At the r²SCAN level, hexagonal Cs2I3O8(IO3) [P63] shows a 5p orbital population per Cs atom (occupied states) of 6.0, an occupied Cs 5p band centre relative to the VBM of -6.03 eV, a 5p orbital population per I atom (occupied states) of 2.2, an occupied I 5p band centre relative to the VBM of -5.07 eV, a 2p orbital population per O atom (occupied states) of 4.9 and an occupied O 2p band centre relative to the VBM of -2.28 eV.